Computed values

Within harmonic transition-state theory on RPBE//rev-vdW-DF2, the CH3NC(CH2)NCH2* → CH3NCCH2* + CH2N* step on Si-terminated RhSi(011), MnP prototype, with b < a < c is found to have a log10(kf/s⁻¹) at 200 °C of 8.4, a log10(kf/s⁻¹) at 300 °C of 9.5, a log10(kf/s⁻¹) at 400 °C of 10.2 and a log10 of the site-normalized backward rate constant in s⁻¹ at unit coverages, 300 °C of 2.9.

the surface reaction SiHN(C(CH3)(NCH3))(CH3)(ads) → Me-amd(ads) + SiH(ads) on CoSi2(111) (Si termination) (Me-amd: N,N'-dimethylacetamidinate) was studied in harmonic transition-state theory on optB88-vdW//rev-vdW-DF2 (remark: the same calculation in rev-vdW-DF2 missed its lab check on barriers), where its log10(kf/s⁻¹) at 200 °C equals 1.0, its log10(kf/s⁻¹) at 300 °C equals 3.0, its log10(kf/s⁻¹) at 400 °C equals 4.5 and its log10 of the site-normalized backward rate constant in s⁻¹ at unit coverages, 300 °C equals 4.6.

the reaction SiCl* + H* → HCl* + Si* on Ru(0001) was studied in harmonic transition-state theory on RPBE//rev-vdW-DF2 (remark: probably too high; only an estimate, as no saddle converged), where its log10(kf/s⁻¹) at 200 °C, per site at unit coverages equals -6.2, its log10(kf/s⁻¹) at 300 °C, per site at unit coverages equals -2.4, its log10(kf/s⁻¹) at 400 °C, per site at unit coverages equals 0.2 and its log10 of the site-normalized backward rate constant in s⁻¹ at unit coverages, 300 °C equals 12.8.

the reaction C2H5* → C2H4* + H* on Al-terminated θ-CuAl2(001) precovered with 10.9 N per nm² (1.46 nm² cell) was studied in harmonic transition-state theory on r2SCAN+rVV10//rev-vdW-DF2 (remark: the same calculation in rev-vdW-DF2 missed its lab check on clean surfaces' barriers; the surface itself rearranges; may include a further rebuilding of the surface), where its log10(kf/s⁻¹) at 200 °C equals -3.3, its log10(kf/s⁻¹) at 300 °C equals -0.6, its log10(kf/s⁻¹) at 400 °C equals 1.4 and its log10 of the site-normalized backward rate constant in s⁻¹ at unit coverages, 300 °C equals 9.8.

the reaction Ti(Cp)* + H* → Ti* + CpH* on Si-terminated C54-TiSi2(111) was studied in harmonic transition-state theory on optB88-vdW//rev-vdW-DF2 (remark: the same calculation in rev-vdW-DF2 missed its lab check on barriers; only an estimate, as no saddle converged), where its log10(kf/s⁻¹) at 200 °C, per site at unit coverages equals -13.7, its log10(kf/s⁻¹) at 300 °C, per site at unit coverages equals -8.9, its log10(kf/s⁻¹) at 400 °C, per site at unit coverages equals -5.5 and its log10 of the site-normalized backward rate constant in s⁻¹ at unit coverages, 300 °C equals 10.9.

*CHCCHC → *CCHCC + *H over Co(0001) was studied in harmonic transition-state theory on r2SCAN+rVV10//rev-vdW-DF2 (remark: the same calculation in rev-vdW-DF2 missed its lab check on barriers; its magnetic state may differ from rev-vdW-DF2's), where its log10(kf/s⁻¹) at 200 °C equals 0.9, its log10(kf/s⁻¹) at 300 °C equals 3.1, its log10(kf/s⁻¹) at 400 °C equals 4.7 and its log10 of the site-normalized backward rate constant in s⁻¹ at unit coverages, 300 °C equals 4.4.

Within harmonic transition-state theory on r2SCAN+rVV10//rev-vdW-DF2, AlBr* + H* → Al* + HBr* on the Mo(321) surface (remark: the same calculation in rev-vdW-DF2 missed its lab check on barriers; only an estimate, as no saddle converged) is found to have a log10(kf/s⁻¹) at 200 °C, per site at unit coverages of -13.6, a log10(kf/s⁻¹) at 300 °C, per site at unit coverages of -8.8, a log10(kf/s⁻¹) at 400 °C, per site at unit coverages of -5.5 and a log10 of the site-normalized backward rate constant in s⁻¹ at unit coverages, 300 °C of 13.0.

Within harmonic transition-state theory on rev-vdW-DF2, the reaction HCO* → CH* + O* on Si-terminated tetragonal MoSi2(112) (remark: this method missed its lab check on barriers) is found to have a log10(kf/s⁻¹) at 200 °C of 4.4, a log10(kf/s⁻¹) at 300 °C of 5.9 and a log10(kf/s⁻¹) at 400 °C of 7.0.

the reaction cyclo[CH(O)CH2CH2CHCHCH]* → cyclo[CCHCH(O)CH2CH2CH]* + H* on W(110) was studied in harmonic transition-state theory on r2SCAN+rVV10//rev-vdW-DF2 (remark: the same calculation in rev-vdW-DF2 missed its lab check on barriers), where its log10(kf/s⁻¹) at 200 °C equals 9.8, its log10(kf/s⁻¹) at 300 °C equals 10.4, its log10(kf/s⁻¹) at 400 °C equals 10.9 and its log10 of the site-normalized backward rate constant in s⁻¹ at unit coverages, 300 °C equals 3.3.

the reaction CH3NHCH2C* → CH3NHCHC* + H* on Ni(111) was studied in harmonic transition-state theory on RPBE//rev-vdW-DF2, where its log10(kf/s⁻¹) at 200 °C equals 5.3, its log10(kf/s⁻¹) at 300 °C equals 6.7, its log10(kf/s⁻¹) at 400 °C equals 7.6 and its log10 of the site-normalized backward rate constant in s⁻¹ at unit coverages, 300 °C equals 5.9.

the reaction Ir(CH2CHCH2)(CO)3* → Ir(CH2CHCH2)(CO)2* + CO* on Si-terminated IrSi(011) (axes b < a < c) was studied in harmonic transition-state theory on RPBE//rev-vdW-DF2, where its log10(kf/s⁻¹) at 200 °C equals 13.0, its log10(kf/s⁻¹) at 300 °C equals 13.1, its log10(kf/s⁻¹) at 400 °C equals 13.1, its log10 of the site-normalized backward rate constant in s⁻¹ at unit coverages, 300 °C equals 5.6 and its log10 of the reactive sticking probability at 300 °C equals 0.0.

cyclo[C(CH)CHCHCHCH]_ad + O_ad → cyclo[C(C)CHCHCHCH]_ad + OH_ad on the (211) surface of Ir was studied in harmonic transition-state theory on rev-vdW-DF2 (remark: this method missed its lab check on barriers), where its log10(kf/s⁻¹) at 200 °C, per site at unit coverages equals 0.0, its log10(kf/s⁻¹) at 300 °C, per site at unit coverages equals 2.3, its log10(kf/s⁻¹) at 400 °C, per site at unit coverages equals 4.0 and its log10 of the site-normalized backward rate constant in s⁻¹ at unit coverages, 300 °C equals 0.0.